| Formula | Space group | Case | Theory | Change in volume [%] |
|---|---|---|---|---|
| Fe6Co | R-3m | at 1.5 GPa | DFT (PBEsol) | -0.699 |